Simulation summary

Calculations on the (001) surface of Na2Be2O3 in P21/c (9.8 Å film) with r2SCAN yield an ionization potential of 4.9 eV. With HSE06@PBE, we obtain for the (11-20) surface of Al2PAs in R3m (7.9 Å film) an ionization potential of 6.0 eV. With PBEsol, we obtain for a (100)-oriented CoAuAs₂S₂ surface in P2₁, no. 4 (5.9 Å thick film) an ionization potential of 4.6 eV. Calculations on a sheet of ZrSSe in P3m1 (1 layer) with rev-vdW-DF2 (remark: doubtful) yield an ionization potential of 6.0 eV.